Calculated properties

crystal & symmetry & case & method & remark & result \\
\hline
a single Ag adatom on Mo(110) under 1.5% of biaxial compression & - & - & r²SCAN+rVV10 & not checked against measurements & lowest hopping diffusion barrier 0.181 eV \\
initially bare Si(111), with adatoms and rest atoms (2×2), after adsorbing 1.3 Cl per nm² & - & 1.53 nm² cell & r²SCAN+rVV10 & - & mean QTAIM (Bader) atomic charge in the starting surface, surface Si subsequently bonded to 1 added Cl 0.35 e; mean QTAIM (Bader) atomic charge of surface Si in the modified surface, 1 added Cl attached 0.63 e; ⟨d(Si–Si)⟩ of the intact back bonds before modification for surface Si bonded to 1 of the added Cl atoms 2.354 Å; avg. Si-Si back bond length, modified surface, intact bonds, surface Si with 1 added Cl 2.335 Å \\
the reaction Co(tmeda)Cl2(g) + 2/3 NH3(g) → Co(s) + CH3N(CH3)CHCHN(CH3)CH3(g) + H2(g) + 1/3 N2(g) + 2 HCl(g) & - & tmeda: tetramethylethylenediamine & optB88-vdW//rev-vdW-DF2 & this method missed its lab check, putting depositions too far uphill & reaction energy from total electronic energies 2.44 eV; reaction free energy ΔG(T = 200 °C, pi = 1 bar for each gas) 0.20 eV; reaction free energy ΔG(T = 300 °C, pi = 1 bar for each gas) -0.17 eV; reaction free energy ΔG(T = 400 °C, pi = 1 bar for each gas) -0.53 eV \\
ZrSi2 & Cmcm & C bound to the Si vacancy, the lowest of the inequivalent Si sites, C next to 2 Si, including the vacancy's formation, C taken from diamond, removed Si referred to the pure element & RPBE on rescaled r²SCAN geometries & not checked against measurements & solution energy without ZPE correction 2.02 eV \\
wurtzite GaN & P63mc & Si atom occupying a Ga lattice site complexed with a Mn atom occupying a Ga lattice site, in its lowest form at each charge & HSE06 & the pair may not be bound; not checked against measurements & relaxation volume in charge state +2 with the Fermi level at the valence band maximum -4.5 Å3; relaxation volume (charge state +2, electron reservoir at the CBM) 7.7 Å3; formation energy shift per percent of tensile biaxial (001) strain, q = +2, at EF = EV -4 meV/%; strain derivative of the defect formation energy for uniaxial stress along [100] (tensile strain positive), charge state +2, EF at the VBM, minimum over defect orientations -42 meV/%; upper limit over orientations of the formation energy vs. tensile strain slope, uniaxial stress along [100], charge +2, Fermi energy at the valence band edge 31 meV/% \\
RhAl & Pm-3m & vacancy-mediated migration of Mn, on Al's site, paired with a vacancy of Al, rich limits set by the pure elements or spontaneous vacancies, ignoring other compounds & PBEsol on r²SCAN geometries & the same calculation in r2SCAN missed its lab check; diffusion in real samples may be far faster & activation energy of diffusion with equilibrium vacancies, Rh-rich 2.82 eV; activation energy of diffusion with equilibrium vacancies, Al-rich 4.75 eV \\
gaseous MnF4 & - & name: manganese tetrafluoride & G0W0@ωB97X-D3(BJ)//ωB97X-D3(BJ) & not checked against measurements & binding energy of occupied level 13 counted down from the HOMO, degenerate levels counted once 37.5 eV \\
short-circuited Al(110)/ZrO2(001)/Al(110) capacitor with a polar Pca2_1 film & - & 8 cation planes thick, fcc Al strained to fit the film, abrupt single-domain model, polarization counted from cubic fluorite, polarized from bottom to top, with one O moved from the film's outermost layer into the electrode at the top interface, one per 80 Å², neutral cell, planes counted from the interface that the polarization points away from & r²SCAN+rVV10 & not checked against measurements; the electrode is strained by up to 6.5%; an electrode reconstructed & average Bader charge of the cations in cation plane 1 2.50 e; average Bader charge of the cations in cation plane 2 2.68 e; average Bader charge of the cations in cation plane 3 2.68 e; average Bader charge of the cations in cation plane 4 2.68 e; average Bader charge of the cations in cation plane 5 2.68 e; average Bader charge of the cations in cation plane 6 2.68 e \\